HSE06 predicts that Al$_{2}$O$_{3}$ (alumina) (P2$_{1}$/c) has a theoretical minimum direct energy gap of 6.21 eV and a theoretical band gap including spin-orbit coupling of 6.21 eV. Measurements on Al2O3 (hR10, R-3c) find a band gap of 8.7 eV (ceramic, >99% purity). Measurements on Al2O3 (phase not stated) find a band gap of 8.8 eV. r2SCAN+rVV10 gives BaRhPtBi$_{2}$ (P2$_{1}$/m) a barium electric field gradient (V$_{zz}$) of -2.43 ×10²¹ V/m², an electric field gradient asymmetry η at the barium nucleus of 0.86, a Ba quadrupolar coupling constant C$_{Q}$ (absolute value) of 13.8 MHz, a highest NQR transition frequency for Ba of 7.72 MHz, a rhodium electric field gradient (V$_{zz}$) of 4.01 ×10²¹ V/m² and an electric field gradient asymmetry η at the rhodium nucleus of 0.68. r2SCAN+rVV10 shifted to the HSE06 gap predicts that Pu$_{2}$SnCl$_{8}$ (C2/m) has a n(589 nm) at 42° from c of 1.87, a n$_{b}$(589 nm) of 2.00 and a refractive index n at 40° from [100] (λ = 589 nm) of 2.02. r2SCAN+rVV10 predicts that Rb3MgGe2Br9 (P-3m1) has a Rb 4p PDOS per atom integrated over occupied states of 6.0, an occupied Rb 4p band center relative to the valence band maximum of -10.35 eV, a Ge 4s PDOS per atom integrated over occupied states of 1.9, an occupied Ge 4s band center relative to the valence band maximum of -6.33 eV, a Ge 4p PDOS per atom integrated over occupied states of 1.7 and a Br 4p PDOS per atom integrated over occupied states of 5.5. r²SCAN gives ZnIn$_{2}$S$_{4}$ (zinc indium sulfide) (I$\bar{4}$2m) a conduction-band effective mass of 0.22 m0. r2SCAN+U predicts that Sr$_{2}$La$_{3}$Co$_{4}$FeO$_{15}$ (R3m) has an average volume of strontium atoms by Bader partitioning of 15.0 Å³, an average volume of lanthanum atoms by Bader partitioning of 17.2 Å³, an average volume of cobalt atoms by Bader partitioning of 6.9 Å³, an average volume of iron atoms by Bader partitioning of 6.6 Å³ and an average volume of oxygen atoms by Bader partitioning of 11.1 Å³. r2SCAN+rVV10 gives C$_{5}$H$_{12}$Cl$_{2}$N$_{4}$OZn (P$\bar{1}$) a second-order elastic constant C$_{45}$ of 2.8 GPa, a second-order elastic constant C$_{46}$ of 1.2 GPa and a second-order elastic constant C$_{56}$ of -0.9 GPa. r2SCAN shifted to the HSE06 gap+SOC predicts that cubic potassium bismuthide (Fm$\bar{3}$m) has a long-wavelength index of refraction of 2.96, an electronic contribution to the dielectric constant of 8.74, a RI at 589 nm of 3.35, a direct absorption onset at α = 1 μm⁻¹ of 0.48 eV, a theoretical blueshift of the absorption onset from the bandgap of 0.10 eV and a direct absorption onset at α = 10 μm⁻¹ of 1.67 eV.